DFT results

* (0001) face of ruthenium with 25% of its hcp hollows filled by oxygen in a 2×2 superstructure, surface Ru atom (bonded to 9 Ru, and to O of the adsorbate; 1.2 Å below the adsorbate-free surface's top heavy atom) beside intact adsorbed (3-aminopropyl)triethoxysilane, at a coverage of 0.57/nm²: PBEsol ΔSCF on r2SCAN+rVV10 geometries (remark: its lab check passed, but had no case like this) E_B(Ru 3d5/2) (E_F = 0, calibrated to one experimental line) 279.65 eV, Ru 3d5/2 CLS relative to the substrate component -0.35 eV